First-principles data

Crystal; Space group; Case; Theory; Remark; Result
Ta2N; No. 162; vacancy-mediated lithium diffusion, on the Ta sublattice, in a pair with one Ta vacancy; r2SCAN; -; "Bader charge of Li (in the lowest state) 0.86 e; magnetic moment of Li (in the lowest state) 0.0 μB; relaxation volume (in the lowest state) -6.8 Å³; shortest Li-N distance (in the lowest state) 2.12 Å"
amorphous phase of In-Ga-Zn-O with 4:1:1 cation stoichiometry; -; "In atom (neighbours O at 2.10, 2.12 and 2.17 Å; nearest metal Zn at 2.98 Å; 1.53 Å from the defect) with the most spin in its sphere at an O vacancy (charge +1; the missing O was bonded to 2 In and 1 Ga; nearest metals In at 1.5 Å, Ga at 2.6 Å, In at 2.7 Å, Zn at 3.2 Å and In at 4.7 Å)"; LAK on r2SCAN geometries; "a learned potential made the glass; this form is never the stable one in HSE06"; "net s spin on the atom (in its PAW sphere) 0.207 electrons; net p spin on the atom (in its PAW sphere) 0.108 electrons; net d spin on the atom (in its PAW sphere) -0.011 electrons"
gaseous ClOF; -; name: fluorooxochlorine; B2GP-PLYP-D3(BJ)//ωB97X-D3(BJ); not checked against measurements; "vertical ionization energy 10.97 eV; adiabatic ionization energy 10.80 eV; vertical electron affinity 0.45 eV; adiabatic electron affinity 3.00 eV; anion vertical detachment energy 4.20 eV"
scandium–tin neutral-atom pair in isolation; -; best candidate found for the electronic ground state; scalar-relativistic r2SCAN; -; "energy of the next electron configuration found above the lowest (0.7 Å apart) 0.39 eV; energy of the next electron configuration found above the lowest (0.8 Å apart) 0.05 eV; energy of the next electron configuration found above the lowest (0.9 Å apart) 0.74 eV; energy of the next electron configuration found above the lowest (1.1 Å apart) 0.63 eV; energy of the next electron configuration found above the lowest (1.2 Å apart) 0.24 eV; energy of the next electron configuration found above the lowest (1.3 Å apart) 0.64 eV"
N-decorated O vacancy near the interface of amorphous HfO2 on amorphous In3GaZn2O8; -; 6.4 Å from interface 1 on the amorphous In3GaZn2O8 side; HISS; "one site in one model; a metastable level in HSE06; includes a wider rearrangement of the stack; the same calculation in HSE06 missed its lab check"; transition level above valence band of amorphous In3GaZn2O8 (+1/0) 1.91 eV
the reaction NH2* → NH* + H* on Si-terminated IrSi(011) (axes b < a < c); -; -; r2SCAN+rVV10//rev-vdW-DF2; the same calculation in rev-vdW-DF2 missed its lab check; activation barrier from the adsorbed reactant 1.64 eV
clean (110) surface of InP; -; "surface In atom (bonded to 3 P, and to Br of the adsorbate; 0.2 Å below the adsorbate-free surface's top heavy atom) beside reacted HBr (split into Br (on In) and H (on P)), coverage = 0.68/nm2"; PBEsol ΔSCF on r2SCAN+rVV10 geometries; "its lab check passed, but had no case like this; its calibration, in a metal, may not carry over; other products may be lower"; core-level In 3d5/2 binding energy (from the vacuum level of the adsorbate-free surface, calibrated to one measured line) 448.84 eV
3-hexyne adsorbed on bare θ-TaN(0001), ending in Ta; -; molecular adsorbate, areal density 1.12 nm⁻²; rev-vdW-DF2; the surface is metastable, as it has a lower form; shortest bond from adsorbate C to surface Ta 2.26 Å
clean (001) surface of C54-type TiSi2; -; "reaction MoO2Cl2 → MoOCl2* + O* at a full inhibitor layer of pyridine (bound by pyridine → C5H4N* + H*; 3.8 per nm²), in-plane cell area 1.57 nm²"; r2SCAN+rVV10; "not checked against measurements; the slab has a lower form"; reaction energy (from the separated reactants to the adsorbed products) -2.28 eV
transfer of one hydrogen atom from NH3* to the surface, leaving NH2*, on Mo(110) initially covered with 2.3 Cp rings/nm²; -; slab cell with a surface area of 1.75 nm²; rev-vdW-DF2; "this method missed its lab check on clean surfaces' barriers; any barrier to entering the layer is left out"; energy of the transition state relative to the gas-phase reactant -0.19 eV
gaseous Co(OMe); -; name: methoxocobalt; ωB97M-V without VV10//ωB97X-D3(BJ); "a ground state's spin is unsure; spin-contaminated"; dipole moment 2.91 D
InGaZnO4 with an amorphous structure; -; O atom (neighbours Ga at 1.89 Å (which has 4 O), Ga at 1.90 Å (4 O), In at 2.28 Å (6 O)), no defects, quench #5, broadening = 1 eV, energy calibrated to expt. ZnO peak; LAK with a full core hole on r2SCAN geometries; "not checked against measurements; a learned potential made the glass"; "peak cross-section of the O K-edge absorption (1st of 3 peaks) 1.18 Mb; peak cross-section of the O K-edge absorption (2nd of 3 peaks) 1.02 Mb; peak cross-section of the O K-edge absorption (3rd of 3 peaks) 0.35 Mb"
the transition state of the gas-phase silylation MoCl4 + SiH2Cl2 → Mo(SiHCl2)Cl3 + HCl; -; triplet path; ωB97X-V; -; "magnitude of the imaginary frequency 871 cm-1; Mo-H distance (additional bond between the two reactants) 1.84 Å; Mo-H Mayer bond order (additional bond between the two reactants) 0.30; total Hirshfeld charge on the first reactant's atoms -0.09 e; net spin population on the first reactant's atoms 1.98"
P42/nmc tetragonal ZrO2, Ga on 12.5% of cation sites, compensating O vacancies on 3.12% of O sites; -; on a (001) polar-phase template at -2% epitaxial strain, in its own energetically favored orientation, one Zr28Ga4O62 quasirandom configuration; PBEsol; "not checked against measurements; the tetragonal cell is distorted, and is tetragonal only on average"; mean optical permittivity 5.41
Ge; No. 227; Na interstitial at the (111) intrinsic stacking fault, defect charge of +1; r2SCAN (VASP); -; "Bader charge of Na (on the lowest site in the fault) 0.8 e; shortest Na-Ge distance (on the lowest site in the fault) 2.734 Å; Bader charge of Na (far from the fault) 0.8 e; shortest Na-Ge distance (far from the fault) 2.606 Å"
amorphous phase of In-Ga-Zn-O with 2:1:1 cation stoichiometry; -; O atom (bonded to 3 In and 1 Zn at 1.94 to 2.19 Å), defect-free quenched configuration #2; r2SCAN; "such values missed their lab check; a learned potential made the glass"; "quadrupole coupling C_Q of ¹⁷O -1.65 MHz; field-gradient asymmetry η 0.32"
O2 adsorbed on fluorinated monoclinic ZrO2(-111), with 18.0 F per nm²; -; coverage 0.75 per nm², intact; HSE06-D3//r2SCAN+rVV10; "not checked against measurements; the surface is metastable, as it has a lower form"; adsorption energy (negative if bound) -0.12 eV
clean ruthenium (0001) surface; -; "reaction CoCp(CO)2 → C7H4CoO2* + H* (by C-H scission; CoCp(CO)2 = dicarbonyl(cyclopentadienyl)cobalt) at a full inhibitor layer of butanethiol (bound by BuSH → C4H9S* + ½ H2; 5.7 per nm²), at a gas pressure of 10 Pa, in a 1.57 nm² simulation cell"; transition-state theory on rev-vdW-DF2//r2SCAN+rVV10; "not checked against measurements; a higher saddle may lie on the way; an unconfirmed saddle; the inhibitors move aside, over an unknown barrier; with estimated vibrations"; log10 of the rate constant of the reaction from the adsorbed state in s⁻¹ (250 °C) -18.2
Si(100)-(2×1), with one F on each dimer atom; -; "C atom (in CH3; bonded to 3 H, and to Si of the surface) of reacted InMe3 (split into C2H6FIn (with F from the slab, with no bond to the surface) and CH3 (on Si)), coverage 0.85 per nm²"; r2SCAN on r2SCAN+rVV10 geometries; other products may be lower; "Bader charge of C (ground state) -0.67 e; Bader charge of C (with the core hole, counting its charge) -1.41 e; adsorbate's gain of Bader electrons with the core hole (which overstates the charge transfer) 0.29"
loss of OH from SnH(OH)3 to give SnH(OH)2 in the gas phase; -; -; PBE0-D3(BJ)//ωB97X-D3(BJ); not checked against measurements; bond dissociation energy at 0 K 3.75 eV
alpha-Si3N4; No. 159; substitutional titanium impurity at the silicon site (Ti_Si), 6c Wyckoff site, 4 N neighbors, mean distance 1.74 Å; r2SCAN; -; "Bader charge of the Ti atom (defect charge 0) 2.10 e; Bader charge of the Ti atom (defect charge -1) 1.84 e; Bader charge of the Ti atom (defect charge -2) 1.54 e"
a-InZnO (In:Zn = 2:1); -; "O atom (neighbours Zn at 1.93 Å (which has 4 O), In at 2.18 Å (5 O), In at 2.22 Å (5 O), In at 2.44 Å (6 O); 2.55 Å from the defect) at interstitial H (charge -1; as H on metal; nearest metals In at 1.9 Å, In at 2.1 Å, In at 3.6 Å, In at 3.7 Å and In at 3.8 Å)"; LAK on r2SCAN geometries; "such values missed their lab check; a learned potential made the glass; usually not the lowest form at this charge"; "quadrupole coupling C_Q of ¹⁷O -2.72 MHz; field-gradient asymmetry η 0.84"
interstitial O at the metastable form of the coincidence interface of Si-terminated NiSi2(111) with O-terminated α-quartz SiO2(0001); -; one solute atom per 0.88 nm², matched at 7:4 surface cells, rotated by 19.1°, SiO2 strained by 2.4% and 2.4%; r2SCAN; "not checked against measurements; an idealized interface, with no sites tried inside the SiO2; the partner has distorted; the clean interface may be only metastable"; segregation energy from an interstitial site in bulk NiSi2 (negative if bound) (most stable site) -3.38 eV
ceria (CeO2); Fm-3m; Mo on Ce's site; HSE06; "less sure for a partly filled d or f shell; r2SCAN misplaces the host's 4f levels; the host's gap may be too narrow"; "transition level above valence band (+2/+1) 3.05 eV; transition level below conduction band (+2/+1) 0.58 eV; transition level above valence band (+1/0) 3.41 eV; transition level below conduction band (+1/0) 0.21 eV"